{"formula": "tetragonal tantalum phosphide", "sg": "No. 109", "case": "-2% uniaxial strain along [001]", "xc": "DFT-HSE06", "volume [Å³ per atom]": 15.4}